Simulation summary

ZrSiO4, (001) film, about 8 Å thick, with S for the outermost O by PBEsol => valence band maximum below the vacuum level 5.95 eV
CuBiSCl2(100) slab [#63], 6.0 Å film by PBE => surface formation energy 0.25 J m-2
Bi2InSbTe6 [#6] by MACE-MPA-0+D3(BJ) (machine-learned potential) => ΔEf -0.22 eV per atom
half-Heusler LuNiSb [#216], Co(Ni) center, 1 in 8 by PBEsol => cell length a 6.184 Å, average distance from the impurity site to the 8 nearest atoms 2.659 Å, relative variation of the volume per atom 0.027 %
InGa2Al4PAs6 [#8] by MACE-MPA-0 (machine-learned potential) => compression modulus 74 GPa
NbWS2Se2 [Cm], sheet, 1 layer by r²SCAN+D3(BJ) => cleavage energy 0.51 J m-2
NbW3Se8 [#6] by rev-vdW-DF2 => volume per atom 21.1 Å³/atom
RuRh(11-20) slab [#166], 5.4 Å film by PBE => mean density of states in a window of roughly ±0.2 eV centred on EF 1.601 states/eV per atom